r²SCAN predicts that heavily doped BP (F-43m) with 1.56% substitution of P by S ([S] = 6.7×10²⁰ cm⁻³) (neutral dopants arranged periodically, cell fixed to the undoped r2SCAN cell) (remark: the same calculation in HSE06 missed its lab check) has a relative SOC correction to m$_{opt}$ for the undoped host with rigid bands at the same electron concentration n of 0.0 %.
r²SCAN predicts that F-43m BAs with [Si_B] = 1.1×10²¹ cm⁻³ (3.12% of B sites) (neutral dopants arranged periodically, cell fixed to the undoped r2SCAN cell) (remark: the same calculation in HSE06 missed its lab check) has a relative SOC correction to m$_{opt}$ for the undoped host with rigid bands at the same electron concentration n of 0.0 %.
r²SCAN predicts that Se-doped 3C-SiC (F-43m) with 3.12% of the Si sites substituted (1.5×10²¹ cm⁻³) (neutral dopants in a periodic supercell, lattice constants fixed at the undoped r2SCAN values, -43m site symmetry) (remark: the same calculation in HSE06 missed its lab check; another form is close in energy, and other methods may prefer it) has a relative SOC correction to m$_{opt}$ for the undoped host with rigid bands at the same electron concentration n of 0.0 %.